DFT results

crystal  symmetry  theory  result
TaVO4  I41md  HSE  sizes of the largest moments within atomic spheres (V) 1.54 μB
Ba4Sr4Cu5Co3O24  P1  HSE  sizes of the largest moments within atomic spheres (Co) 2.69 μB; sizes of the largest moments within atomic spheres (Cu) 0.83 μB; sizes of the largest moments within atomic spheres (O) 0.55 μB
CsRbIrF6  P312  HSE  sizes of the largest moments within atomic spheres (Ir) 0.55 μB
CeNiSiH2  P63/mmc  HSE  sizes of the largest moments within atomic spheres (Ce) 0.88 μB
MgNiCl4  Imma  HSE  sizes of the largest moments within atomic spheres (Ni) 1.69 μB
Nb3Br7Cl  P3m1  HSE  sizes of the largest moments within atomic spheres (Nb) 0.17 μB
BiFePaO6  Cmm2  HSE  sizes of the largest moments within atomic spheres (Fe) 4.05 μB; sizes of the largest moments within atomic spheres (O) 0.13 μB
BaFeSi4O10  P21212  HSE  sizes of the largest moments within atomic spheres (Fe) 3.40 μB
CaMn(SeO4)2  I-4m2  HSE  sizes of the largest moments within atomic spheres (Mn) 4.45 μB
KMg2FeAlSi3O12  P1  HSE  sizes of the largest moments within atomic spheres (Fe) 3.21 μB; sizes of the largest moments within atomic spheres (O) 0.11 μB
NiRhF6  R-3  HSE  sizes of the largest moments within atomic spheres (Ni) 1.77 μB; sizes of the largest moments within atomic spheres (Rh) 0.64 μB
CeInOSe2  P4/nmm  HSE  sizes of the largest moments within atomic spheres (Ce) 0.88 μB